Computed values

compound & system & theory & remark & result \\
\hline
non-crystalline HfO$_2$ with an areal fluorine density of 6.7 atoms nm⁻² & reaction [C4H9S]* + MoO2Cl2 → Cl* + [C4H9S]MoO2Cl at a full inhibitor layer of butanethiol (bound by BuSH + F* → C4H9S* + HF; 4.2 per nm²), less one molecule per cell,, 10 Pa gas pressure, 1.19 nm² cell & transition-state theory on rev-vdW-DF2//r2SCAN+rVV10 & not checked against measurements; from a constrained structure, not a true saddle; one patch of a glass that a learned potential made; other bonds change too; the slab has a lower form; the true top may be higher; with estimated vibrations & log10 of the net rate per site in s⁻¹ at 250 °C, ignoring competing reactions 0.2; log10 of the net rate per site in s⁻¹ at 400 °C, ignoring competing reactions 0.0; log10 of the net rate per site in s⁻¹ at 550 °C, ignoring competing reactions -0.2 \\
amorphous SiO$_2$ surface with an OH density of 4.1 nm⁻² & reaction O-[C5H10F3Si]* + HfCl4 → O-HfCl3* + [C5H10F3Si]Cl at a full inhibitor layer of (dimethylamino)dimethyl(3,3,3-trifluoropropyl)silane (bound by SiMe2(C2H4CF3)(NMe2) + H* → SiC5H10F3* + C2H7N; 2.1 per nm²), 10 Pa gas pressure, 1.45 nm² cell & transition-state theory on optB88-vdW//r2SCAN+rVV10 & not checked against measurements; one patch of a glass that a learned potential made; the slab has a lower form; with estimated vibrations & log10 of the net rate per site in s⁻¹ at 150 °C, ignoring competing reactions -16.7; log10 of the net rate per site in s⁻¹ at 250 °C, ignoring competing reactions -13.6; log10 of the net rate per site in s⁻¹ at 350 °C, ignoring competing reactions -11.5 \\